Simulation summary

wurtzite aluminium nitride, Cd atom occupying an Al lattice site, charge 0, spin 1/2, about C3v symmetry, nucleus: Al with 4 N at 1.89 to 1.90 Å, 2.8 Å from the atom with the most spin by r2SCAN on HSE06 geometries → ²⁷Al quadrupolar coupling constant 1.51 MHz, Voronoi atomic spin population ρ -0.003 electrons
α-aluminium oxide (space group R-3c), Ge-C pair (Ge_Al–C_O), charge +1, spin 1, about C1 symmetry, nucleus: Al with 5 O at 1.79 to 1.99 Å and 1 C at 2.19 Å, 2.19 Å from the atom with the most spin by PBEsol on HSE06 geometries (remark: the sign means little, as η is near 1) → ²⁷Al quadrupolar coupling constant 4.00 MHz